Simulation summary

Sn2SiGe5 (Cm) by HSE06 → volume 25.2 Å³ per atom
LiTaN2 (I-42d) by vdW-DF-cx → lowest optical phonon at the zone centre (negative if imaginary) 174.0 cm⁻¹
In2GaP2Sb (P1) by r2SCAN → lattice constant a 4.197 Å, lattice constant b 5.975 Å, lattice constant c 7.303 Å, density 5.040 g/cm³, mean distance to the nearest neighbour 2.491 Å, mean distance from P to its 4 nearest neighbours 2.513 Å
Bi3S3O2 (I4/mmm), -1.5% uniaxial strain along [100] by rVV10 (remark: without LO-TO splitting) → top optical phonon 491 cm⁻¹
SrOBr (C2/m), at 6 GPa by PET-MAD-S 1.6+D3(BJ) (machine-learned potential) → volume 19.7 Å³ per atom
BaCaAg4S4 (C2/m) by optB88-vdW → energy of formation -1.01 eV per atom
KAgSe (P63/mmc) by HSE06 → calculated band gap 1.05 eV
Al3GaP2Bi2 (C2) by PBEsol+D3(BJ) → volume 24.7 Å³ per atom
In3Al2P5 (I-4m2) by PBEsol → transverse speed of sound in a polycrystal 3.050 km/s, elastic Debye temperature 354.7 K
Ti6PdSn (Pm-3) by SCAN+rVV10 → volume 16.6 Å³ per atom
AgCuZnSnTe4 (I-4) by PBEsol → volume 29.5 Å³ per atom
Ti2SbS (R3m) by r2SCAN+rVV10 → volume 17.7 Å³ per atom
LaCoPoO6 (P312), +4.5% biaxial strain in the (0001) plane, other dimensions held by PBEsol → lowest optical phonon at the zone centre (negative if imaginary) 92.92 cm⁻¹
CsK2Au3Bi2 (R-3m) by HSE06 → calculated band gap 1.31 eV
HfTiNbN3 (I4mm), at 3 GPa by OFR2 → density of states within about 0.2 eV of the Fermi level 0.335 states/eV per atom
ErWO4 (Cmmm) by MACE-MPA-0 (machine-learned potential) → lowest optical phonon at the zone centre (negative if imaginary) 81.08 cm⁻¹
Pb2Zn2Se3Te (Cm) by r2SCAN+rVV10 → energy of formation -0.57 eV per atom
GeSiO4 (Cmmm), at 8 GPa by r2SCAN → volume 8.3 Å³ per atom
RbNaZnO2 (C2/c) by HSE06 → calculated smallest direct gap 3.394 eV
TiTa2W3 (P4/mmm) by PBEsol → volume 16.2 Å³ per atom
InGaAl2Sb4 (P-42m) by r2SCAN → density 4.913 g/cm³, mean distance to the nearest neighbour 2.694 Å, lattice constant a 6.265 Å, lattice constant c 6.247 Å, mean distance from the Sb site to its 4 nearest neighbours 2.711 Å
Pd2NiRu5 (I4/mmm) by PET-OMat-S (machine-learned potential) → volume 13.8 Å³ per atom
CdMg2S2Se (R3m) by r2SCAN → density 3.408 g/cm³, mean distance to the nearest neighbour 2.501 Å, lattice constant a 4.115 Å, lattice constant c 30.32 Å, mean distance from the Mg site to its 4 nearest neighbours 2.493 Å
InBPSb (R3m), -1.5% uniaxial strain along [0001] by r2SCAN → lattice constant a 3.941 Å, lattice constant c 19.38 Å, density 5.320 g/cm³, mean distance to the nearest neighbour 2.191 Å, shortest distance from Sb to its first shell of neighbours 2.389 Å, longest distance from Sb to its first shell of neighbours 2.389 Å